Computed values

compound	system	method	result
Ta(NtBu)(NEt2)3 adsorbed on W(110), with half a layer of O in threefold hollows (2×1)	coverage 0.59 per nm², intact	rev-vdW-DF2	shortest Ta(adsorbate)-O(surface) bond length 2.35 Å
Ta(OMe)5 adsorbed on hydroxylated α-Al2O3(0001), with 15.3 bridging OH per nm²	coverage 0.73 × 10¹⁴ cm⁻², molecular state	r2SCAN+rVV10	shortest Ta(adsorbate)-O(surface) bond length 2.18 Å; shortest H···O hydrogen-bond distance (surface O-H donor) 1.78 Å; maximum adsorption-induced Ta–O bond length change 0.094 Å; maximum adsorption-induced C–O bond length change 0.015 Å